Computed values

A Ga_Si-B_C pair in 4H-carborundum (P6_3mc) (4H polytype, charge -1, spin 1/2, on the hexagonal site of Si and the quasi-cubic site of C, about Cs symmetry, nucleus: C with 3 Si at 1.85 to 1.86 Å and 1 Ga at 1.98 Å, 3.28 Å from the atom with the most spin, mean of 2 alike) was studied in HSE06, where its principal ¹³C hyperfine value (smallest in size) equals 4.43 MHz, its principal ¹³C hyperfine value (middle in size) equals 4.56 MHz, its principal ¹³C hyperfine value (largest in size) equals 21.9 MHz and its core-polarization part of the isotropic ¹³C hyperfine coupling equals -6.15 MHz.
Within HSE06, a Mg_C-B_C pair in cubic diamond (carbon) (charge +1, spin 1, about C3v symmetry, nucleus: C with 4 C at 1.48 to 1.55 Å, 1.48 Å from the atom with the most spin, mean of 3 alike) is found to have a principal ¹³C hyperfine value (smallest in size) of -5.94 MHz, a principal ¹³C hyperfine value (middle in size) of -8.45 MHz, a principal ¹³C hyperfine value (largest in size) of -8.98 MHz and a core-polarization part of the isotropic ¹³C hyperfine coupling of 0.30 MHz.
A Nb_Hf-C_O pair in baddeleyite-type hafnium dioxide (charge 0, spin 1/2, on the O site with 4 Hf at a mean 2.20 Å, about C1 symmetry, nucleus: C with 1 Nb at 2.00 Å and 3 Hf at 2.26 to 2.37 Å, part of the defect and with the most spin) was studied in HSE06 (remark: this charge is never the stable one), where its principal ¹³C hyperfine value (smallest in size) equals -23.4 MHz, its principal ¹³C hyperfine value (middle in size) equals -27.0 MHz, its principal ¹³C hyperfine value (largest in size) equals 146 MHz and its core-polarization part of the isotropic ¹³C hyperfine coupling equals -68.8 MHz.